DFT results

We ran PET-MAD-S 1.6 (machine-learned potential) on Al3 In2 P5 in I-4m2 (pressure: 1 GPa) and found that its volume is 22.2 Å³ per atom. When HgZn3O4 in P-4m2 is calculated with MACE-MPA-0 (machine-learned potential), the volume is 13.8 Å³ per atom. When Zr4ZnSnC2 in P-6m2 is calculated with r2SCAN, the volume is 17.6 Å³ per atom. When Au1 Cu1 Sn1 in I4/mmm (uniaxially strained by +3% along [110]) is calculated with MACE-MPA-0 (machine-learned potential), the volume is 19.0 Å³ per atom. When Au1 Bi1 In1 in F-43m is calculated with LDA, the volume is 25.2 Å³ per atom. We ran PET-OMat-S (machine-learned potential) on As4 B1 In4 P1 in Imm2 and found that its volume is 25.3 Å³ per atom. We ran PET-OMat-S (machine-learned potential) on Pt6 Si4 Ti1 in P-6m2 and found that its volume is 15.3 Å³ per atom. We ran AM05 on Fr2CuCl5 in P4/mmm and found that its volume is 34.7 Å³ per atom. When Ga1 O1 in Immm is calculated with LDA, the volume is 13.0 Å³ per atom. We ran SOGGA11 on Sb1 Sn1 V6 in Pm-3 and found that its volume is 15.9 Å³ per atom. We ran M06-SX on Mo2 Ta1 Zr1 in Fm-3m and found that its volume is 17.7 Å³ per atom. We ran HSE06+D3 on Br1 Cl3 Sn1 in Pmn2<sub>1</sub> (pressure: 3 GPa) and found that its volume is 27.6 Å³ per atom.